With DFT (r2SCAN), we obtain for GaIn3La2 in No. 69 a worst-axis ρ_0λ of 31.0 ×10⁻¹⁶ Ω m².